A two-dimensional structure of HfP2O6F2 (P-3m1) (thickness of 2 layers) was studied in MGGAC, where its electron affinity equals 2.81 eV.

Within rVV10, a two-dimensional structure of CuTeSeCl (P2_1/c) (1L) is found to have an electron affinity of 4.52 eV.